According to LAK on r2SCAN geometries, a Ga atom (bonded to 4 O; 3.92 Å from the defect) at interstitial H (charge -1; as H on metal; nearest metals Zn at 1.7 Å, In at 2.2 Å, In at 2.2 Å, Ga at 2.9 Å and In at 3.3 Å) in low-density amorphous InGaZnO4 (4.75 g/cm³) (remark: such values missed their lab check; a learned potential made the glass; usually not the lowest form at this charge; includes a lasting rearrangement of the glass) has a quadrupole coupling C_Q of ⁷¹Ga of 12.6 MHz.